Simulation summary

With r2SCAN meta-GGA, we obtain for the germanium–tantalum complex (Ge_Zr–Ta_Zr) in monoclinic ZrO₂ (defect charge of +1) (remark: such values missed their lab check) an initial-state O 1s binding-energy shift from the perfect crystal (one atom 3.0 Å from the defect's centre, the lower in value of 2 sorts there) of 0.37 eV, an initial-state O 1s binding-energy shift from the perfect crystal (one atom 3.0 Å from the defect's centre, the higher in value of 2 sorts there) of 0.47 eV, an initial-state O 1s binding-energy shift from the perfect crystal (one atom 3.1 Å from the defect's centre) of 0.36 eV, an initial-state O 1s binding-energy shift from the perfect crystal (one atom 3.2 Å from the defect's centre) of 0.28 eV, an initial-state O 1s binding-energy shift from the perfect crystal (one atom 3.8 Å from the defect's centre, the lower in value of 2 sorts there) of 0.11 eV and an initial-state O 1s binding-energy shift from the perfect crystal (one atom 3.8 Å from the defect's centre, the higher in value of 2 sorts there) of 0.41 eV.